Simulation summary

## AgCuO2 [C2/m], crystal structure from r²SCAN, cell edges b, c, a in order of increasing length
r²SCAN with spin–orbit coupling + Boltzmann transport with a constant mean free path results
remark: the same calculation in r2SCAN missed its lab check; its Fermi surface is small, so slight doping could change this greatly; it has a gap, or nearly one, in some functional, so may be no metal; the lattice has imaginary phonons at 295 K in one or more functionals; so anisotropic that a polycrystal's value can lie far from the mean
ordinary weak-field Hall coefficient at 295 K (negative if electron-like) (averaged over directions): -22.1 ×10⁻¹⁰ m³/C

## wurtzite AlN with Sr on 8.33% of the cation sites and Sn on 8.33% of the cation sites, stress-free, one quasi-random Al40Sr4Sn4N48 cell
LDA results
longitudinal sound speed along c at open circuit: 9.08 km/s

## *SiCl4 → *SiCl3 + *Cl on C54-TiSi2(111) (Si-terminated)
rev-vdW-DF2 results
remark: not checked against measurements
reaction energy (each species adsorbed separately): -0.74 eV

## the asymmetric 48.2° grain boundary (5 -7 1)/(-1 -1 1) (Σ15) in fcc Cu
LAK + Landauer transport results
remark: the same calculation in r2SCAN missed its lab check
specific resistance: 0.236 fΩ m²
mean electron reflection probability (incident from the (5 -7 1) grain): 22.6 %
mean electron reflection probability (incident from the (-1 -1 1) grain): 19.8 %
Landauer conductance per area: 0.8969 ×10¹⁵ S/m²

## non-crystalline Al2O3, reaction Al-O + CH3OH → Al-OCH3 + H-O of one molecule with one Al-O bond, one representative bond of length 1.81 Å between the attacked Al (bound to 4 O) and the departing O (bound to 4 Al, at 105°, 106° and 109° to the bond)
PBE0-D3(BJ) on r²SCAN+rVV10 geometries results
remark: a learned potential made the glass; a higher saddle may lie on the way
theoretical gap of the cell at Γ (at the transition state): 6.00 eV

## gaseous RhO3, name: rhodium trioxide
ωB97M-V//ωB97X-D3(BJ) results
remark: spin-contaminated
Rh 4d share of the orbital emptied by vertical ionization: 55 %
O 2p share of the orbital emptied by vertical ionization: 32 %
Rh 5s share of the orbital emptied by vertical ionization: 11 %
root-mean-square radius of the orbital emptied by vertical ionization: 1.3 Å

## an extra H atom in amorphous Mo2C, mean over cells, most stable site half filled in equilibrium with ideal H2 gas
r²SCAN results
remark: not checked against measurements; a learned potential made the glass
log10 of the gas pressure in bar (25 °C): 2.1
log10 of the gas pressure in bar (100 °C): 3.0
log10 of the gas pressure in bar (400 °C): 4.7

## IrAl [Pm-3m], randomly located nitrogen interstitial defects (N_i), 2.8 per 100 host lattice sites, initially placed at the site picked by a machine-learned interatomic potential
PBEsol results
remark: the interstitials may not be on their most stable site; many interstitials left their starting site
root-mean-square displacement of the atoms from their lattice sites: 0.13 Å
largest principal strain against the perfect crystal at equal volume (in any cell, uncertain by up to 2 points): 1.3 %
mean number of Al neighbors of an interstitial: 2.9
mean number of Ir neighbors of an interstitial: 2

## amorphous InGaZnO4 (a-InGaZnO4), Ga atom (neighbours O at 1.82, 1.84 and 1.90 Å; nearest metal In at 3.11 Å; 1.85 Å from the defect) with the most spin in its sphere at an O vacancy (charge +1; the missing O was bonded to 2 In and 1 Ga; nearest metals Ga at 1.9 Å, In at 2.1 Å, In at 3.0 Å, Ga at 3.7 Å and Ga at 3.7 Å)
HSE06 on r²SCAN geometries results
remark: not checked against measurements; a learned potential made the glass; it may ionize in a larger cell; this method's Ga and In couplings were 30 to 70% too small in two measured radicals; the isotropic part lacks core polarization; this form is never the stable one in HSE06
isotropic ⁶⁹Ga hyperfine coupling: 2070 MHz
principal ⁶⁹Ga hyperfine value (smallest in size): 2009 MHz
principal ⁶⁹Ga hyperfine value (middle in size): 2011 MHz
principal ⁶⁹Ga hyperfine value (largest in size): 2189 MHz

## dissociation of adsorbed Si2H6 into 2 adsorbed SiH3 on Ru(0001) at a Si precoverage of 11.8 nm⁻², A = 1.02 nm²
rev-vdW-DF2 results
remark: the layer has a lower arrangement that the search missed; a lower path, on which other bonds change too, may exist
Si-Si distance in the transition state (breaking bond): 2.48 Å
magnitude of the transition state's imaginary frequency (rigid slab): 194 cm-1
net Bader charge on the adsorbate in the transition state: 0.01 e
zero-point correction to the forward barrier: -0.03 eV

## methylated amorphous SiO2 with 2.8 × 10¹⁴ Si-CH3/cm² and 1.4 × 10¹⁴ OH/cm² (SiOCH model), HCOOH adsorbed, supercell area of 1.45 nm²
transition-state theory on HSE06-D3(BJ)//r²SCAN+rVV10 results
remark: not checked against measurements; one patch of a glass that a learned potential made; the slab may have a lower form
Arrhenius activation energy of molecular desorption (250 °C): 0.67 eV
log10 of the rate constant of molecular desorption in s⁻¹ (150 °C): 8.6
log10 of the rate constant of molecular desorption in s⁻¹ (250 °C): 10.2
log10 of the rate constant of molecular desorption in s⁻¹ (350 °C): 11.2
log10 of the rate constant of molecular desorption in s⁻¹ (450 °C): 11.9

## gas-phase dissociative electron attachment e⁻ + SiMeCl3 → SiMeCl2 + Cl⁻
r²SCAN-D4//ωB97X-D3(BJ) results
remark: not checked against measurements
thermochemical threshold energy at 0 K: 1.11 eV

## O-vacancy defect in a-In-Ga-Zn-O of metal composition In:Ga:Zn = 3:2:1 (atomic), electron chemical potential at the CBM, ½O2 as the reservoir
HSE06 (relaxed in HSE06) results
remark: a learned potential made the glass; not checked against measurements
standard deviation over samples of the lowest formation energy plus long-range migration barrier (charge +2): 0.19 eV

## gaseous Ta(OH)2, name: dihydroxotantalum
ωB97M-V without VV10//ωB97X-D3(BJ) results
remark: a ground state's spin is unsure
dipole moment: 0.03 D

## the gas-phase ion-pair formation e⁻ + Pd(PF3) → Pd⁺ + PF3⁻ + e⁻
PBE0-D3(BJ)//ωB97X-D3(BJ) results
remark: not checked against measurements
thermochemical threshold energy at 0 K: 10.53 eV

## amorphous oxide with a metal composition of In:Ga:Zn = 4:1:1, Zn atom (with a share of the trapped electrons; neighbours O at 1.97, 1.98 and 2.47 Å; nearest metal In at 2.53 Å; 2.32 Å from the defect) at interstitial H (charge -1; as a hydroxyl; nearest metals Zn at 2.3 Å, In at 2.5 Å, In at 2.6 Å, In at 2.6 Å and In at 2.8 Å)
r²SCAN results
remark: such values missed their lab check; a learned potential made the glass; it may ionize in a larger cell; metals trap two of the electrons, and in HSE06 such forms are almost never as stable as charge +1
quadrupole coupling C_Q of ⁶⁷Zn: 37.5 MHz
field-gradient asymmetry η: 0.50

## HfF4(s) [C2/c], etch reaction HfF4(s) + 4 H2(g) → HfH4(g) + 4 HF(g)
ωB97M-V//r²SCAN+rVV10 results
remark: only r2SCAN+rVV10 has a lab check's verdict
overall reaction energy per atom removed: 11.78 eV

## Mg-doped rocksalt Al0.67Sc0.33N with 18.8% cation substitution and charge-compensating vacancies on 6.25% of the nitrogen sites, no applied stress, one SQS realization with cell contents Al23Sc16Mg9N45
LDA results
remark: not checked against measurements
lattice constant a: 4.247 Å

## Sn substituting for Se in free-standing monolayer 1T-PtSe2
dielectric-dependent range-separated hybrid r²SCAN results
remark: a charge is only barely stable
most stable charge with Fermi level in mid gap: 0.00 e
highest stable charge: 1 e
lowest stable charge: -2 e

## H2O on the (110) surface of molybdenum
RPBE//rev-vdW-DF2 results
remark: the same calculation in rev-vdW-DF2 missed its lab check
adsorption energy (negative if bound): -0.29 eV

## wurtzite ZnO, Ag incorporated on the Zn sublattice (Ag_Zn), charge +1, spin 1, about Cs symmetry, nucleus: Zn with 4 O at 1.95 to 2.03 Å, 3.24 Å from the atom with the most spin
r²SCAN on HSE06 geometries results
quadrupole coupling eQVzz/h of ⁶⁷Zn: 12.5 MHz
net spin on the atom (in its Voronoi cell): 0.007 electrons

## an O vacancy near the interface of Si4O5N2 on Si(001), 0.8 Å into the amorphous Si4O5N2 from interface 1, total charge 0, reaction: among the atoms of Si-Si + H2, a step that breaks H-H and forms Si-H and Si-H
r²SCAN+rVV10 results
remark: one path at one site in one model; not checked against measurements
reaction energy (final less initial state): -1.99 eV

## removal of a neutral CHF2 fragment from CHF2CF2CHF2⁺ in vacuum to leave CHF2CF2⁺, parent molecule: 1,1,2,2,3,3-hexafluoropropane
ωB97M-V//ωB97X-D3(BJ) results
remark: not checked against measurements
dissociation energy at 0 K: 1.33 eV

## polar Pca2₁ orthorhombic HfO2, (001)-oriented layer strained biaxially by +1%, whole-crystal polarization flip where former spacer layers turn polar and former polar layers turn into spacers
r²SCAN+rVV10 results
mean travel of the anions relative to the cations: 0.554 Å
effective charge of an anion over its travel: -1.91 e

## amorphous oxide with a metal composition of In:Ga:Zn = 1:1:2, O atom (bonded to 1 In, 1 Ga and 1 Zn; 3.01 Å from the defect) at an O vacancy holding one H (charge -1; as H on metal; the missing O was bonded to 2 Ga and 1 Zn; nearest metals In at 1.8 Å, Zn at 2.1 Å, Ga at 2.7 Å, In at 3.0 Å and Ga at 3.1 Å)
HSE06 on r²SCAN geometries results
remark: such values missed their lab check; a learned potential made the glass; it may ionize in a larger cell; metals trap two of the electrons, and in HSE06 such forms are almost never as stable as charge +1
quadrupole coupling C_Q of ¹⁷O: 4.32 MHz

## gaseous 1,4-C6H4(NH2)2, name: 1,4-diaminobenzene
ωB97M-V without VV10//ωB97X-D3(BJ) results
dipole moment: 0.00 D
mean static electronic polarizability: 13.7 Å³

## H2O on Si0.5Ge0.5(100)-(2×1):H, one H on every dimer atom, molecular adsorption, coverage 0.82 nm⁻²
rev-vdW-DF2//r²SCAN+rVV10 results
remark: not checked against measurements; one random arrangement of the alloy
adsorption energy (negative if bound): -0.22 eV

## tetragonal SrTiO3 [I4/mcm], interstitial H, charge +1
r²SCAN results
remark: such values missed their lab check
initial-state O 1s binding-energy shift from the perfect crystal (one atom 3.5 Å from the defect's centre): 0.10 eV
initial-state O 1s binding-energy shift from the perfect crystal (one atom 3.9 Å from the defect's centre): 0.35 eV
initial-state O 1s binding-energy shift from the perfect crystal (one atom 4.0 Å from the defect's centre): 0.34 eV

## amorphous In-Ga-Zn oxide (In:Ga:Zn = 1:2:1), O atom (bonded to 1 In, 1 Ga and 2 Zn; 3.41 Å from the defect) at an O vacancy holding two H (charge +2; as one H on metal and a hydroxyl; the missing O was bonded to 1 In, 2 Ga and 1 Zn; nearest metals Zn at 1.8 Å, In at 2.0 Å, Ga at 2.4 Å, Ga at 2.8 Å and Ga at 3.2 Å)
HSE06 on r²SCAN geometries results
remark: such values missed their lab check; a learned potential made the glass; includes a lasting rearrangement of the glass
quadrupole coupling C_Q of ¹⁷O: 3.56 MHz

## 4H-SiC, Co interstitial defect (Co_i), 4H polytype, charge 0, spin 1/2, about Cs symmetry, nucleus: Si with 4 C at 1.81 to 1.89 Å, 3.79 Å from the atom with the most spin
HSE06 results
remark: this charge is never the stable one; the isotropic part lacks core polarization
principal ²⁹Si hyperfine value (smallest in size): -22.2 MHz
principal ²⁹Si hyperfine value (middle in size): -22.3 MHz
principal ²⁹Si hyperfine value (largest in size): -28.9 MHz

## Ni [Fm-3m], migration of the F interstitial, ferromagnetic phase
r²SCAN on rescaled RPBE geometries results
remark: not checked against measurements; this functional tends to overestimate metals' moments
migration barrier for diffusion in three dimensions (without zero-point energy): 0.73 eV
migration barrier for diffusion in three dimensions (with zero-point energy from RPBE): 0.70 eV

## solid Zr(C7H7)2Cl2 (C7H7 has SMILES C=Cc1cc[cH-]c1), C2/c phase, molecular solid, 2 formula units in each primitive cell
rev-vdW-DF2 results
remark: this method missed its lab check on differences between like compounds; melting and decomposition are ignored; this method overstates metal-organics' vapor pressures, on average over tenfold; this functional's sublimation energies depend on the pseudopotentials
log10 of the vapor pressure in Pa (25 °C): -5.8
log10 of the vapor pressure in Pa (125 °C): -0.1
log10 of the vapor pressure in Pa (175 °C): 1.8
log10 of the vapor pressure in Pa (225 °C): 3.3
sublimation temperature at a vapor pressure of 1 Torr: 458 K